| Formula | Symmetry | System | Method | Result |
|---|---|---|---|---|
| KZnBi | P4/nmm | - | DFT-LDA | volume per atom 28.1 Å³/atom |
| C4H5BrClN3 | P-1, triclinic | (001) in-plane biaxial strain of +4.5% | HSE06+D3 | electron band mass 3.20 m₀ |
| FeMnRb2C6N6 | Fm-3m, cubic | - | PBEsol+SOC | net magnetization 0.31 μ_B/atom |
| Fe3UB2 | P6/mmm, hexagonal | (0001) in-plane biaxial strain of +1.5% | DFT (r2SCAN) | D(E) averaged from about 0.2 eV below to about 0.2 eV above EF 0.491 states/eV per atom; strain energy Es 8.401 meV atom⁻¹; average in-plane stress (σxx + σyy)/2 (tensile > 0) 8.238 GPa |
| VO2 | Pbcn, orthorhombic | - | LAK | net magnetization 0.33 μ_B/atom |
| Ca3Mg2Au2P4 | P-3m1 | - | DFT (PBEsol) | lowest optical phonon frequency at Γ (imaginary shown as negative) 48.84 cm⁻¹; optical reflectance for 589 nm light 44.47 %; refractive index n (λ = 589 nm) 4.376; imaginary part of the refractive index at 589 nm 1.618; refractive index n (λ = 193 nm) 1.176; imaginary part of the refractive index at 193 nm 2.001 |
| ZrV2S4 | Cm | on the lattice of ZrV2Se4 | DFT (PBEsol) | D(E) averaged from about 0.2 eV below to about 0.2 eV above EF 0.501 states/eV per atom; spin polarization near the Fermi level 1.96 %; maximum local spin moment 2.018 μ_B |
| NiK4O4 | C2/m, monoclinic | opposite spins on successive (001) layers | DFT (r2SCAN) | volume per atom 17.5 Å³/atom |